Computed values

the decomposition of surface-bound Al(C2H5)2 to surface-bound Al(C2H5) and C2H5 on aluminum-terminated Al3Ta(110) was studied in optB88-vdW//rev-vdW-DF2 (remark: the same calculation in rev-vdW-DF2 missed its lab check; no saddle was found on the path; the top lies below the separated reactants or products), where its maximum energy along the proposed reaction path, relative to the adsorbed reactant equals 0.09 eV.